With BEEF-vdW, we obtain for CuNbO3 in P-1 an average electron effective mass of 1.42 m₀. Calculations on CsCuCdS2 in Cmme with DFT-PBEsol yield an average electron effective mass of 0.36 m₀. Calculations on Ba₂PdTe in Imma with DFT-PBEsol yield an average electron effective mass of 0.45 m₀. With r2SCAN+D3(BJ), we obtain for HfZr3S8 in Cm (remark: doubtful) an average electron effective mass of 0.74 m₀.